| compound | space group | system | theory | remark | result |
|---|---|---|---|---|---|
| CuInGe2O6 | R3, #146 | - | DFT-PBEsol | - | density of states within about 0.2 eV of the Fermi energy 0.705 states/eV per atom; polycrystalline shear modulus in the Voigt-Reuss-Hill approximation 86.48 GPa; VRH Young's modulus 221.7 GPa; elastic modulus C11 338.8 GPa; elastic modulus C12 147.1 GPa; elastic modulus C13 91.16 GPa |
| Nb8Ag | I4/mmm, #139 | +0.5% isotropic strain within the (001) plane | DFT-PBEsol | - | density of states within about 0.2 eV of the Fermi energy 0.961 states/eV per atom; total energy per atom referenced to zero strain 0.725 meV atom⁻¹; avg. in-plane stress (+ = tension) 1.211 GPa |
| Mg2Y3Sc | P4/mmm, #123 | - | DFT-r2SCAN | - | density of states within about 0.2 eV of the Fermi energy 1.367 states/eV per atom |
| LaMnFeSi2 | I-4m2, #119 | - | DFT-PBEsol | - | density of states within about 0.2 eV of the Fermi energy 0.639 states/eV per atom; spin polarization ratio near the Fermi energy -14.98 %; largest on-site spin moment 2.130 μ_B |
| Pd4InGaAl4 | C2/m, #12 | ε_[001] = -3%, uniaxial | DFT-PBEsol | - | density of states within about 0.2 eV of the Fermi energy 0.253 states/eV per atom; total energy per atom referenced to zero strain 7.185 meV atom⁻¹; uniaxial stress (+ tensile, − compressive) -4.717 GPa |
| ZrTiSe2Te2 | P2/m, #10 | - | HSE12 | - | density of states within about 0.2 eV of the Fermi energy 0.094 states/eV per atom |
| YCu5Sb | P4/mmm | - | DFT-r2SCAN | doubtful: it relaxed to a cell whose proportions differ from the given one's by over 8% | density of states within about 0.2 eV of the Fermi energy 0.492 states/eV per atom |
| Nb2Os | P-3m1, #164 | - | HSE12s | - | density of states within about 0.2 eV of the Fermi energy 0.297 states/eV per atom |